| Crystal | Space group | Method | Density of electronic states at εF [per eV per atom] |
|---|---|---|---|
| Zr3RhSe | Cmcm | DFT-r2SCAN | 0.42 |
| Ca2AlSi | P21/m | DFT-r2SCAN | 0.41 |